Compound; Space group; Method; Worst-axis resistivity scaling figure of merit ρ0 × λ [×10⁻¹⁶ Ω m²]
Mg5Pd4Ga; P4/mmm; r²SCAN; 15.3
VSi2; Fddd; r²SCAN; 18.4
Sr2Ni5Sn4; C2/m; r²SCAN; 40.7
Pt9Ga2Sn; P4/mmm; r²SCAN; 36.5
Sn3Bi; P4/mmm; r2SCAN+rVV10; 9.07
Ir6ZnGa5; Immm; r²SCAN; 22.0
FeRu3Si2; P4/mmm; r²SCAN; 89.0
Hf2Rh3Al9; C2/c; r²SCAN; 133